[r2SCAN meta-GGA] SiC (P63mc), 6H polytype, in shear on (0001) along [2-1-10], other stresses relaxed: shear modulus (at small strain) = 176 GPa
[r2SCAN meta-GGA] zirconium (P63/mmc), sheared along [1-100] on (0001), cell otherwise free to relax: shear modulus (at small strain) = 34 GPa
[r2SCAN meta-GGA] wolfram (Pm-3n), A15-type, sheared along [110] on the (001) plane, remaining stresses relaxed to zero: shear modulus (at small strain) = 108 GPa
[r2SCAN meta-GGA] zirconium oxide (P21/c), baddeleyite structure, a < b < c, β = 99°, (110)[001] shear, all other stress components relaxed: shear modulus (at small strain) = 80 GPa
[r2SCAN+rVV10] tungsten disulphide (P63/mmc), 2H polytype, pure shear stress on the (0001) plane in the [1-100] direction: shear modulus (at small strain) = 16.8 GPa
[r2SCAN meta-GGA] germanium monotelluride (R3m), polar rhombohedral structure, shear on the (10-11) plane along [-12-10], other stress components relaxed: shear modulus (at small strain) = 39 GPa
[r2SCAN meta-GGA] cadmium(II) telluride (F-43m), sheared along [110] on (001), cell otherwise free to relax: shear modulus (at small strain) = 20 GPa